## monoclinic C12H16CaK2N12O16 (C2/m), vacant H site (Va_{H}), Wyckoff 8j, x = 0.18, y = 0.31, z = 0.17, at equilibrium with the decomposition phases
r2SCAN+rVV10 with HSE06 band edges results
defect formation energy of the +1 charge state for E_F at the valence band edge: 1.54 eV
defect formation energy of the 0 charge state for E_F at the valence band edge: 2.65 eV
defect formation energy of the -1 charge state for E_F at the valence band edge: 4.58 eV

## rhombohedral Ba2CaC6O6N6 (R-3), substitutional Mn impurity at the Ca site (Mn_{Ca}), Δμ from equilibrium with the host's decomposition products
r2SCAN with HSE06 band edges results
remark: further charges may be stable
defect formation energy of the +3 charge state for E_F at the valence band edge: -1.45 eV
defect formation energy of the +2 charge state for E_F at the valence band edge: -2.08 eV
defect formation energy of the +1 charge state for E_F at the valence band edge: -1.04 eV
defect formation energy of the 0 charge state for E_F at the valence band edge: 0.72 eV

## cubic CdTe, substitutional Cl impurity at the Te site (Cl_{Te}), under the most favorable growth conditions for the defect
r2SCAN+rVV10 with HSE06 band edges results
remark: further charges may be stable
defect formation energy of the -1 charge state for E_F at the valence band edge: 2.91 eV

## scheelite-type YVO4, vanadium-on-Y antisite defect, under the most favorable growth conditions for the defect
r2SCAN with HSE06 band edges results
defect formation energy of the +2 charge state for E_F at the valence band edge: -2.50 eV
defect formation energy of the +1 charge state for E_F at the valence band edge: -0.58 eV
defect formation energy of the 0 charge state for E_F at the valence band edge: 1.70 eV
defect formation energy of the -1 charge state for E_F at the valence band edge: 4.84 eV

## monoclinic Sr3CaHf4O12 (Pm), substitutional Al impurity at the Hf site (Al_{Hf}), Wyckoff position 2c at (0.99, 0.25, 0.47), growth conditions giving the defect its lowest formation energy
r2SCAN with HSE06 band edges results
defect formation energy of the 0 charge state for E_F at the valence band edge: 1.94 eV
defect formation energy of the -1 charge state for E_F at the valence band edge: 3.08 eV

## orthorhombic Pb5ZrTi4O15 (Cmm2), substitutional Nb impurity at the Ti site (Nb_{Ti}), Wyckoff site 4e at 0, 0.1, 0.45, growth conditions giving the lowest defect formation energy
r2SCAN with HSE06 band edges results
remark: further charges may be stable
defect formation energy of the +1 charge state for E_F at the valence band edge: -1.82 eV

## tetragonal AgBiF4 (P4/mmm), interstitial Ag (Ag_{i}), under the most favorable growth conditions for the defect
r2SCAN with HSE06 band edges results
remark: further charges may be stable
defect formation energy of the +1 charge state for E_F at the valence band edge: -0.87 eV

## spinel ZnIn2O4, interstitial O (O_{i}), under the most favorable growth conditions for the defect
r2SCAN with HSE06 band edges results
defect formation energy of the +2 charge state for E_F at the valence band edge: 1.19 eV